DFT-LDA gives an isolated sheet of TaMoSe<sub>4</sub> (tantalum molybdenum selenide) (uniaxial strain of +2% in the sheet plane, transverse to the shortest primitive vector) a work function φ of 5.7 eV. DFT (PBE) gives an isolated sheet of Se1 Te1 Zr1 (remark: doubtful) a work function φ of 4.9 eV.